Computed values

Q: What does r2SCAN+SOC give for a Na substitutional on Nb (Na$_{\mathrm{Nb}}$) (site 1 of 3) in 4Ha-NbSe$_2$ (1 out of 16) (remark: doubtful: the cells may differ in a second way, such as a distortion that only some of them made, so their differences needn't come from the stated change)?
A: The density of states N(E) averaged over approximately E$_F$ ± 0.4 eV is 0.614 states/eV per atom.

Q: What does r²SCAN give for a Cl substitutional on Se (Cl$_{\mathrm{Se}}$) (site 2 of 2) in SbSe$_4$Y$_5$ (space group C2/m, no. 12) (1 out of 20) (remark: doubtful)?
A: The energy of substitution is 1.36 eV.